- Mg(C₁₀H₁₂N₂O₈)(H₂O)²⁻ (aq), distorted octahedral, singlet, ligand bound by 2 amine N and 3 carboxyl O; ligand, in any protonation state: ethylenediaminetetraacetate: ωB97M-V/SMD//B3LYP-D4 with no outer waters lowest Mg–O(carboxyl) Wiberg bond index 0.10, largest magnesium–carboxyl oxygen Wiberg bond order 0.11, lowest Wiberg bond order from Mg to the ligand's amine N 0.06, max WBI(Mg–N_amine) to the ligand 0.07, Wiberg bond index between magnesium and the aqua ligand 0.10
- a free-standing (001) film of 6 cation layers cut from polar orthorhombic (Pca21) Hf0.5Zr0.5O2, polar axis c, Hf and Zr in alternate planes, with 2 × (O replaced by NH) on each face per 26 Å² cell, faces named by its polarization as cut: one-shot HSE06 on r²SCAN+rVV10 orbitals and geometries (remark: not checked against measurements; the film left that phase as it relaxed, and what it became depends on the search; sensitive to the arrangement of H; the k-mesh can miss a band edge) E_vac − E_CBM at the positive polar face 1.09 eV, electron affinity χ of the negatively poled surface 1.09 eV
- sphalerite-type Al₀.₆₇Sc₀.₃₃N with Zn and Si occupying 2.08% and 2.08% of the cation sublattice, respectively, cell and ions relaxed to zero stress, single Al₃₀Sc₁₆SiZnN₄₈ SQS cell: DFT-LDA (remark: not checked against measurements) relative energy with respect to the wurtzite phase 99.9 meV per formula unit
- monoclinic HfO2 (P21/c), Ba on Hf's site next to Nb on Hf's site, charge -2, spin 1/2, about C1 symmetry, nucleus: O with 1 Hf at 1.99 Å, 1 Nb at 1.99 Å and 1 Ba at 2.55 Å, 1.99 Å from the atom with the most spin: r²SCAN on HSE06 geometries (remark: the sign means little, as η is near 1) ¹⁷O quadrupole coupling constant -1.99 MHz
- corundum (alumina), C–Mg defect pair (C_Al–Mg_Al), defect charge +3, C1 point symmetry: HSE06 at r²SCAN's lattice (remark: the ground state's spin is unsure) average C–O bond length over 3 bonds to the defect C 1.289 angstrom
- InAlP₂:Ge (space group P-4m2) with Ge substituting 1.56% of P, [Ge_P] = 3.4×10²⁰ cm⁻³, neutral dopants arranged periodically in an ordered alloy, fixed undoped r2SCAN cell, without spin-orbit interaction: r2SCAN meta-GGA (remark: not checked against measurements) fraction of the conduction band edge state on germanium 0.4 %, CBM spin splitting (minority − majority) 0.005 eV
- initially clean Al(110) with 13.3 F atoms added per nm², recoil ejection of F from the surface, outermost F atom with 1 F-Al bond to the surface, 9.392 eV recoil along the outward surface normal, 0.90 nm² cell, 0 K, single trajectory: r²SCAN molecular dynamics instantaneous restoring force experienced by F at time 59.7 fs 0.34 eV/Å
- amorphous In-Ga-O with In:Ga = 1:2, O atom (bonded to 3 Ga; 2.05 Å from the defect) at interstitial H (charge +1; as a hydroxyl; nearest metals Ga at 2.5 Å, In at 2.6 Å, Ga at 2.7 Å, Ga at 2.8 Å and In at 3.2 Å): HSE06 on r²SCAN geometries (remark: such values missed their lab check; a learned potential made the glass) ¹⁷O C_Q 5.64 MHz
- wurtzite aluminum nitride (No. 186), Si–Y defect pair (Si_Al–Y_Al), lowest-energy configuration for each charge state: HSE06 hybrid DFT (remark: not checked against measurements) lowest diagonal component of the elastic dipole tensor in its principal axes, for charge state -1 and a Fermi level at the valence band edge (positive if it swells the crystal) 11.4 eV, elastic dipole P_mid (intermediate eigenvalue, positive for outward expansion of the crystal), charge -1, EF = VBM 18.2 eV, maximum eigenvalue of the elastic dipole tensor Pij for q = -1 and EF = E_VBM (positive = expansive) 26.5 eV
- amorphous InGaZnO4 (cooled at 3 K/ps), nearest metal to an H on metal at an O vacancy holding one H (charge -1; with two electrons trapped on metals): r²SCAN ΔSCF (remark: not checked against measurements; a learned potential made the glass; without the cell's charged background, about 0.2 eV higher per unit of positive charge; some sites may ionize in a larger cell; some sites include a lasting rearrangement of the glass; most sites are probably less stable than at charge +1) Zn 2p XPS binding-energy shift from the element's average in the defect-free film (mean over 14 Zn-occupied sites) 0.05 eV, Zn 2p BE shift vs. the defect-free film's Zn mean (lowest of 14 Zn sites) -0.43 eV, Zn 2p chemical shift with respect to the average Zn 2p binding energy in the defect-free film, highest of 14 sites where that atom is zinc 0.27 eV, relative Zn 2p binding energy (Zn mean in the defect-free film set to zero), mean across the 11 sites with 3 O + 1 H coordination 0.11 eV, relative Zn 2p binding energy (Zn mean in the defect-free film set to zero), mean across the 3 sites with 4 O + 1 H coordination -0.17 eV
- amorphous Ga-Zn-O with Ga:Zn = 5:1, Zn atom (bonded to 4 O; 3.96 Å from the defect) at an O vacancy holding two H (charge +2; as one H on metal and a hydroxyl; the missing O was bonded to 3 Ga; nearest metals Ga at 1.6 Å, Ga at 2.6 Å, Ga at 3.0 Å, Ga at 3.3 Å and Ga at 3.3 Å): HSE06 on r²SCAN geometries (remark: such values missed their lab check; a learned potential made the glass) ⁶⁷Zn C_Q 37.8 MHz
- zinc-blende SiGe, B–vacancy defect pair (B_Si–V_Si), ordered-alloy cell, N↑ − N↓ equivalent to 1 μB with defect charge 0 and 2 μB with defect charge -1: DD-r²SCAN (remark: the spin is unsure) (0/1-) CTL above the VBM 0.35 eV, (0/1-) CTL below the CBM 0.74 eV
- amorphous InGaZnO_x (In/Ga/Zn molar ratio 1/2/1), In atom (bonded to 6 O; 3.66 Å from the defect) at interstitial H (charge +1; as a hydroxyl; nearest metals Ga at 2.3 Å, In at 2.6 Å, Ga at 2.8 Å, Ga at 2.8 Å and Ga at 2.9 Å): r2SCAN meta-GGA (remark: not checked against measurements; a learned potential made the glass; without the cell's charged background, about 0.2 eV higher per unit of positive charge; with the core hole its sign may differ) In 1s binding energy shift without final-state effects, relative to the In average in the defect-free film 0.75 eV, initial-state chemical shift of the In 1s XPS binding energy from the same atom's defect-free value 0.06 eV
- SiHI₂ adsorbed on Si-terminated PtSi(011) (axes b < a < c) precovered with 17.7 Pt per nm², surface cell area 1.58 nm²: RPBE//rev-vdW-DF2 (remark: the same calculation in rev-vdW-DF2 missed its lab check on clean surfaces; a pose with a barely broken bond is lower; an adsorbed state may be short-lived) formation energy relative to HI(g), SiH₄(g) and H₂(g) -2.13 eV, adsorption energy difference from the bare surface (positive if weaker) -0.28 eV
- gaseous ZnMe2(NCMe), name: (acetonitrile)dimethylzinc: G0W0@ωB97X-D3(BJ)//ωB97X-D3(BJ) vertical ionization energy from occupied level 1 (counted from the HOMO, degenerate levels as one) 8.7 eV
- F on O's site in amorphous In-Zn oxide (In:Zn = 1:3): HSE06 (relaxed in HSE06) (remark: a learned potential made the glass; not checked against measurements; the sites that gave a value needn't be typical; some of the neutral vacancies are shallow in r2SCAN, and may ionise in a larger cell) standard deviation over sites of the Fermi level, counted upwards from the conduction band minimum, at which the ion takes two electrons and parts into a neutral O vacancy and a distant ion (charge +1) 0.17 eV
- the gas-phase dissociative ionization e⁻ + Co(CO)2(NO)(py) → Co(CO)2(NO)⁺ + pyridine + 2 e⁻, py: pyridine: PBE0-D3(BJ)//ωB97X-D3(BJ) (remark: not checked against measurements) thermochemical reaction threshold ΔE(0 K) 8.69 eV
- an extra H atom in amorphous Ta50Si20N30, in one cell, at the most stable site, with nearby atoms Ta 1.88, Ta 1.91, Ta 1.95 Å away, without zero-point energy: PBEsol on rescaled r²SCAN geometries (remark: not checked against measurements; a learned potential made the glass) solution energy E_sol at the lowest-energy site (per atom, referenced to H₂ gas) -0.39 eV
- (110) surface of NiF₂, reaction Ni(C2H5)* + F* → Ni vacancy + NiF(C2H5)(g) at a top Ni atom (originally bonded to 5 F), 1.20 nm² surface cell: r²SCAN+rVV10 (remark: not checked against measurements; another spin state is close in energy) desorption energy (E_des) of the etch product 4.54 eV
- wurtzite CdSe (P63mc) with I on 1.39% of the Se sites (2.4×10²⁰ cm⁻³), periodic array of neutral dopants, at the undoped r2SCAN+rVV10 lattice, no spin-orbit coupling: TASK on r²SCAN geometries (remark: the same calculation in HSE06 missed its lab check) theoretical Eg(doped) − Eg(undoped), taken between host-like band edges -0.010 eV
- α-cristobalite SiO₂(101) surface with 4.9 single silanol groups per nm², band of the O-H stretch of weakly hydrogen-bonded OH bonded to Si (one mode per cell) at the reacting site before the step O-MoCl4* + SiH4 → O-MoHCl3* + SiH3Cl (earlier: MoCl5 binds at O-H and loses Cl as HCl), cell area 1.6 nm²: rev-vdW-DF2 (remark: such values missed their lab check in r2SCAN+rVV10) harmonic vibrational frequency 3529 1/cm
- cubic boron arsenide, vanadium substitutional on B, total spin moment of 2 μB in the 0 charge state and 3 μB in the -1 charge state, with a metastable structure in the -1 charge state: r2SCAN meta-GGA (remark: one charge would lose its carrier to a band; such values missed their lab check) relaxation energy in charge state 0, from the equilibrium geometry of charge state -1 0.22 eV, HR factor, q = 0, starting at the q = -1 geometry 15, effective phonon frequency ħΩ for charge state 0 in the 0/-1 configuration coordinate diagram 15 meV, relaxation energy in charge state -1, from the equilibrium geometry of charge state 0 0.16 eV, HR factor, q = -1, starting at the q = 0 geometry 12, effective phonon frequency ħΩ for charge state -1 in the 0/-1 configuration coordinate diagram 14 meV
- adsorbate-free CoSi₂(111) cut to expose an intact Si-Co-Si sandwich layer, Ru atom (bonded to 4 O, and to Co of the surface) of intact adsorbed RuO4, coverage 0.91 × 10¹⁴ cm⁻²: r²SCAN on r²SCAN+rVV10 geometries (remark: partly dissociated, with a bond stretched by over 18%; may be in another magnetic state; at best metastable, as a reacted form is lower; a bond of the surface opens) ground-state Bader charge of Ru 1.24 e, final-state Bader charge of Ru, including the core-hole charge 0.85 e, adsorbate Bader electron gain in the core-hole state (overstates charge transfer) 1.21
- zinc-blende InP (F-43m), Li on In's site, charge -2: r²SCAN + T-matrix (remark: not checked against measurements; the defect's scattering is probably a little low; a charged defect's resonance can depend on the cell's size; the change in the bonds probably reaches beyond the atoms calculated) lowest resonance frequency in phonon scattering from the phase shifts, including broad resonances 3.0 THz